DFT results

[r2SCAN] TiAuZnSn intermetallic (Pmmm, orthorhombic): formation energy = -0.28 eV/atom
[HSE06] InAl2 (I4/mmm): density of states within about 0.2 eV of the Fermi level = 0.398 states/eV per atom